r2SCAN meta-GGA gives the (101̄0) facet of SmCuCd [P6̄2m, no. 189] a surface formation energy of 1.19 J/m^2.